{"formula": "amorphous oxide with a metal composition of In:Ga:Zn = 1:4:1", "case": "O vacancy holding one H (charge 0; as H on metal; the missing O was bonded to 2 Ga and 1 Zn; nearest metals Ga at 1.7 Å, Ga at 2.0 Å, Zn at 2.2 Å, Ga at 3.3 Å and Ga at 3.3 Å)", "xc": "LAK on r²SCAN geometries", "remark": "not checked against measurements; a learned potential made the glass; it may ionize in a larger cell; this form is never the stable one in HSE06", "standard deviation of the complete electron paramagnetic resonance line shape from hyperfine coupling to indium, gallium and hydrogen nuclei [mT]": 111.0, "rms width of the whole ESR spectrum from In, Ga and H hyperfine coupling with the dominant nucleus omitted [mT]": 38.5, "unpaired-spin participation ratio relative to the cell size (about 170 atoms)": 0.042}